Relaxed structures from a DFT study of the reaction Sb (adatom) + As (top layer) → Sb (top layer) + As (adatom) (incorporation of an adatom) on clean AlAs(110)

They can include metastable forms and reference structures, such as a clean host or a free molecule. Learned potentials proposed many of the starting structures, and made any amorphous part.

A slab (Al30As30H12Sb, net moment 1 μB), relaxed in r2SCAN+rVV10 with the first 24 atoms held:
73
Lattice="12.0183 0 0 0 11.331 0 0 0 25" pbc="T T F"
H 0 0.912 6
H 4.006 0.912 6
H 8.012 0.912 6
H 2.003 3.366 6.041
H 6.009 3.366 6.041
H 10.015 3.366 6.041
H 0 6.578 6
H 4.006 6.578 6
H 8.012 6.578 6
H 2.003 9.031 6.041
H 6.009 9.031 6.041
H 10.015 9.031 6.041
Al 0 0 7.29
Al 4.006 0 7.29
Al 8.012 0 7.29
As 2.003 4.249 7.29
As 6.009 4.249 7.29
As 10.015 4.249 7.29
Al 0 5.665 7.29
Al 4.006 5.665 7.29
Al 8.012 5.665 7.29
As 2.003 9.915 7.29
As 6.009 9.915 7.29
As 10.015 9.915 7.29
Al 2.003 2.752 9.247
As 4.011 1.345 9.312
As 8.012 1.334 9.33
As 12.013 1.345 9.312
Al 6.016 2.763 9.271
Al 10.009 2.763 9.271
As 4.013 7.02 9.314
As 8.012 7.011 9.321
As 12.011 7.02 9.314
Al 2.003 8.422 9.263
Al 6.016 8.43 9.273
Al 10.008 8.43 9.273
As 2.003 4.211 11.235
As 6.024 4.178 11.301
As 10.001 4.178 11.301
Al 4.027 5.607 11.294
Al 8.012 5.635 11.33
Al 11.998 5.607 11.294
As 2.003 9.81 11.29
As 6.014 9.79 11.326
As 10.011 9.789 11.326
Al 4.023 11.218 11.264
Al 8.012 11.23 11.308
Al 12.001 11.218 11.264
As 4.017 1.333 13.214
As 12.007 1.333 13.214
Al 2.003 2.714 13.17
As 8.012 1.349 13.297
Al 6.004 2.757 13.338
Al 10.021 2.757 13.338
As 0.005 7.009 13.341
As 4.001 7.008 13.341
As 8.012 7.074 13.367
Al 2.003 8.469 13.378
Al 5.983 8.51 13.479
Al 10.041 8.51 13.48
Al 4.112 5.123 14.849
Al 11.912 5.124 14.849
Al 8.012 5.17 14.852
Al 8.012 10.883 14.93
Al 0.09 11.119 15.114
Al 3.915 11.119 15.113
As 2.002 3.955 15.354
As 6.05 3.924 15.531
As 9.973 3.925 15.531
As 2.003 9.63 15.513
As 5.955 9.802 15.575
As 10.068 9.802 15.576
Sb 2.002 1.412 16.503

A slab (Al30As30H12Sb, net moment 1 μB), relaxed in r2SCAN+rVV10 with the first 24 atoms held:
73
Lattice="12.0183 0 0 0 11.331 0 0 0 25" pbc="T T F"
H 0 0.912 6
H 4.006 0.912 6
H 8.012 0.912 6
H 2.003 3.366 6.041
H 6.009 3.366 6.041
H 10.015 3.366 6.041
H 0 6.578 6
H 4.006 6.578 6
H 8.012 6.578 6
H 2.003 9.031 6.041
H 6.009 9.031 6.041
H 10.015 9.031 6.041
Al 0 0 7.29
Al 4.006 0 7.29
Al 8.012 0 7.29
As 2.003 4.249 7.29
As 6.009 4.249 7.29
As 10.015 4.249 7.29
Al 0 5.665 7.29
Al 4.006 5.665 7.29
Al 8.012 5.665 7.29
As 2.003 9.915 7.29
As 6.009 9.915 7.29
As 10.015 9.915 7.29
Al 6.009 2.752 9.248
As 0 1.334 9.33
As 4.001 1.345 9.311
As 8.017 1.345 9.312
Al 1.997 2.763 9.271
Al 10.022 2.763 9.271
As 0 7.011 9.32
As 3.999 7.02 9.314
As 8.019 7.02 9.314
Al 1.996 8.43 9.273
Al 6.009 8.422 9.264
Al 10.023 8.43 9.273
As 6.009 4.212 11.236
As 1.988 4.178 11.301
As 10.03 4.178 11.301
Al 0 5.636 11.331
Al 3.986 5.608 11.294
Al 8.033 5.608 11.294
As 1.999 9.79 11.325
As 6.009 9.809 11.291
As 10.02 9.79 11.326
Al 0 11.23 11.308
Al 3.989 11.218 11.264
Al 8.029 11.218 11.264
As 3.994 1.333 13.213
As 8.024 1.333 13.214
Al 6.009 2.713 13.172
As 0 1.349 13.297
Al 2.008 2.757 13.337
Al 10.011 2.756 13.337
As 4.011 7.009 13.341
As 8.007 7.009 13.341
As 0 7.075 13.367
Al 6.009 8.47 13.38
Al 2.03 8.512 13.481
Al 9.989 8.511 13.48
Al 3.9 5.124 14.848
Al 8.117 5.124 14.849
Al 0 5.171 14.851
Al 0 10.883 14.931
Al 4.101 11.123 15.115
Al 7.918 11.122 15.115
As 6.009 3.954 15.353
As 1.961 3.925 15.53
As 10.057 3.925 15.529
As 6.01 9.63 15.514
As 2.059 9.806 15.575
As 9.96 9.805 15.575
Sb 6.009 1.419 16.508

A slab (Al30As30H12Sb, net moment 1 μB), relaxed in r2SCAN+rVV10 with the first 24 atoms held:
73
Lattice="12.0183 0 0 0 11.331 0 0 0 25" pbc="T T F"
H 0 0.912 6
H 4.006 0.912 6
H 8.012 0.912 6
H 2.003 3.366 6.041
H 6.009 3.366 6.041
H 10.015 3.366 6.041
H 0 6.578 6
H 4.006 6.578 6
H 8.012 6.578 6
H 2.003 9.031 6.041
H 6.009 9.031 6.041
H 10.015 9.031 6.041
Al 0 0 7.29
Al 4.006 0 7.29
Al 8.012 0 7.29
As 2.003 4.249 7.29
As 6.009 4.249 7.29
As 10.015 4.249 7.29
Al 0 5.665 7.29
Al 4.006 5.665 7.29
Al 8.012 5.665 7.29
As 2.003 9.915 7.29
As 6.009 9.915 7.29
As 10.015 9.915 7.29
Al 2.003 8.418 9.248
As 8.012 1.345 9.321
As 4.013 1.354 9.315
As 12.011 1.354 9.314
Al 2.003 2.756 9.264
Al 6.016 2.763 9.273
Al 10.008 2.764 9.273
As 4.011 7.011 9.312
As 8.012 7 9.33
As 12.014 7.01 9.312
Al 6.016 8.429 9.271
Al 10.009 8.428 9.271
As 2.003 9.876 11.237
As 2.003 4.144 11.291
As 6.013 4.124 11.325
As 10.011 4.125 11.326
Al 4.023 5.553 11.264
Al 8.012 5.564 11.307
Al 12.002 5.553 11.264
As 6.025 9.844 11.302
As 10.001 9.843 11.302
Al 4.027 11.273 11.295
Al 8.013 11.302 11.331
Al 11.998 11.273 11.295
As 4.019 6.998 13.214
As 12.007 6.997 13.215
Al 2.003 8.378 13.174
As 0.006 1.344 13.341
As 4.002 1.344 13.341
As 8.014 7.012 13.297
Al 6.006 8.421 13.338
Al 10.021 8.422 13.338
As 8.014 1.411 13.367
Al 2.004 2.804 13.38
Al 5.984 2.846 13.479
Al 10.044 2.848 13.482
Al 4.111 10.79 14.849
Al 11.915 10.79 14.849
Al 8.016 5.221 14.936
Al 8.013 10.837 14.851
Al 0.095 5.454 15.115
Al 3.917 5.455 15.114
As 2.004 9.619 15.355
As 2.006 3.964 15.513
As 6.052 9.591 15.528
As 9.975 9.592 15.529
As 5.958 4.138 15.575
As 10.072 4.137 15.579
Sb 2.005 7.075 16.508
